DFT results

NiAl3 [P-1, triclinic] by DFT-LDA → volume 13.3 Å³/atom
CaLiP [P6_3/mmc, hexagonal] by HSE → elastic Debye temperature 544.9 K